Computed values

Task: estimate the LC-ωPBE result for the •Ga≡N3 defect near the SiO2/GaN(1-100) interface (0.7 Å into the GaN from interface 2, total charge 0, reaction: Ga• + HF → Ga-F + H) (remark: one path at one site in one model; an end point may not be fully relaxed; not checked against measurements).
Answer: initial-state energy relative to the isolated neutral dangling bond and gas-phase HF 0.07 eV, energy of the final state with respect to the neutral dangling bond plus free HF 0.71 eV and reaction energy at infinite separation of reactants and products 0.58 eV